- Mo2Au in I4/mmm, at 15 GPa: r²SCAN ΔV/V -5.348 %
- Mo3VS8 in P-6m2, at 3 GPa: rev-vdW-DF2 ΔV/V -5.266 %
- stannite Ag2ZnSnS4, at 3 GPa: HSE06 ΔV/V -4.517 %
- NaTiS2 in P-3m1, at 15 GPa: r²SCAN ΔV/V -14.60 %
- CuPS3 in P42/mnm, at 4 GPa: HSE06 ΔV/V -12.68 %
- Hf2GaC in R3m, at 8 GPa: r²SCAN ΔV/V -4.835 %
- ZrCo2Sb2 in P-3m1, at 6 GPa: r²SCAN ΔV/V -4.298 %
- Ti5WMn4 in P4/mmm, at 8 GPa: r²SCAN ΔV/V -3.786 %
- VRh8 in I4/mmm, at 9 GPa: r²SCAN ΔV/V -2.976 %
- Co4Al3Si in P4/mmm, at 10 GPa: GGA-PBEsol ΔV/V -4.405 %
- Fe2Pd9Bi in I4/mmm, at 10 GPa: GGA-PBEsol (remark: not the ground state) ΔV/V -4.734 %
- Mo2Re2S7Se in P3m1, at 0.5 GPa: r²SCAN+D3(BJ) ΔV/V -1.226 %